[PBEsol ΔSCF on r²SCAN+rVV10 geometries] aminated monoclinic HfO2(001), with 3.8 bridging NH2 and 3.8 bridging OH per nm², surface Hf atom (bonded to 6 O, and to O of the adsorbate; 1.6 Å below the adsorbate-free surface's top heavy atom) beside intact adsorbed acetic acid, coverage 0.95 per nm² (remark: its lab check passed, but had no case like this; the surface is metastable, as it has a lower form; its calibration, in a metal, may not carry over; at best metastable, as a reacted form is lower; a bond of the surface opens; less sure for a transition metal in a compound): core-level Hf 4f7/2 binding energy (from the vacuum level of the adsorbate-free surface, calibrated to one measured line) = 20.57 eV
[r²SCAN ΔSCF on r²SCAN+rVV10 geometries] (101)-oriented α-cristobalite SiO2 with a single-silanol surface concentration of 4.9 × 10¹⁴ cm⁻², Hf atom (in C6H20Hf2N3O3; bonded to 3 O, and to 2 O of the surface) of the adsorbed product of the step Hf-O-H* + Hf(NMe2)4 → Hf-O-Hf(NMe2)3* + HNMe2 (earlier: HfCl4 binds at O-H and loses Cl as HCl, then H2O replaces the grafted group's Cl with OH, releasing HCl (three times)), coverage 0.61 × 10¹⁴ cm⁻² (remark: its lab check passed, but had no case like this; its calibration, in a metal, may not carry over; the product may have lower forms; less sure, as electrons probably drifted into a level that the hole pulls down; less sure for a transition metal in a compound): core-level Hf 4f7/2 binding energy (from the vacuum level of the adsorbate-free surface, calibrated to one measured line) = 22.43 eV